Simulation summary

CH3CH2I* → C2H5* + I* on Ru(0001) precovered with 1.3 dmpd nm⁻², 1.59 nm² cell, dmpd: 2,4-dimethylpentadienyl by harmonic transition-state theory on RPBE//rev-vdW-DF2 (remark: further bonds break past the saddle) → log10 of the forward rate coefficient in s⁻¹ at 200 °C 11.3, log10 of the forward rate coefficient in s⁻¹ at 300 °C 11.6, log10 of the forward rate coefficient in s⁻¹ at 400 °C 11.8, log10 k_b (s⁻¹ per site, unit coverages) at 300 °C 0.9
reaction Rh(cod)(Cp)* → Rh(cyclo[CCHCHCHCH])(cod)* + H* on Rh(211) precovered with 7.3 CO per nm², 1.78 nm² cell, cod: 1,5-cyclooctadiene by harmonic transition-state theory on r²SCAN+rVV10//rev-vdW-DF2 (remark: the same calculation in rev-vdW-DF2 missed its lab check on clean surfaces' barriers; an adsorbate's ring lies on the surface, and has nearly left its metal; the slab's lower magnetic state isn't used; may be too fast, as any rise to the separated fragments isn't counted) → log10 of the forward rate coefficient in s⁻¹ at 200 °C 4.4, log10 of the forward rate coefficient in s⁻¹ at 300 °C 5.9, log10 of the forward rate coefficient in s⁻¹ at 400 °C 6.9